Computed values

According to hybrid DFT (HSE06), NiRu$_{2}$Nb (space group P4/mmm, No. 123) has a D(E) averaged from about 0.2 eV below to about 0.2 eV above E$_{F}$ of 0.503 states/eV per atom and an average band velocity magnitude at E$_{F}$ of 6.629 10⁵ m/s.